First-principles data

* TiCuAl$_2$ (R$\bar{3}$m), Zn replacing Cu (ZnCu) (next to 6 Cu and 6 Ti), 1 in every 8 substituted: DFT-r2SCAN substitutional energy -0.32 eV
* Cd$_3$Zn$_2$S$_3$Te$_2$ (Cm), Hg replacing Cd (HgCd) (site 2 of 3), 1 in every 9 substituted: DFT-HSE06 (remark: doubtful: it includes the strain energy of another functional's geometry) substitutional energy 0.94 eV